| Compound | System | Theory | Remark | Mean of 16 site-resolved O K-edge NEXAFS onsets (threshold of 0.25 Mb, spectra broadened by 1 eV and calibrated to the experimental peak of ZnO) [eV] | min E_onset of the O K edge (16 sites, σ_abs = 0.25 Mb, broadening 1 eV, aligned to exp. ZnO peak) [eV] | Photon energy at which the O K-edge absorption cross-section rises to 0.25 Mb (highest of 16 sites, 1 eV broadening, calibrated on the experimental ZnO peak) [eV] | 1σ width of the distribution of O K-edge absorption onset energies over 16 sites [eV] | Mean O K-edge absorption threshold energy over the 3 sites coordinated to 2 Ga and 2 Zn (defined at 0.25 Mb, 1 eV broadening, energy axis calibrated on the measured ZnO peak) [eV] | ⟨E_onset⟩ of the O K edge (mean of 5 sites coordinated to 1 In + 1 Ga + 1 Zn, σ_abs = 0.25 Mb, broadening 1 eV, aligned to exp. ZnO peak) [eV] |
|---|---|---|---|---|---|---|---|---|---|
| a-InGaZnO4 obtained at a quenching rate of 3 K ps⁻¹ | O atom (of those within 4 Å) whose 1s level changes most at an O vacancy (charge 0) | r2SCAN with half a core hole | such values missed their lab check; a learned potential made the glass; some sites include a lasting rearrangement of the glass | 531.79 | 530.79 | 532.91 | 0.66 | 532.41 | 531.34 |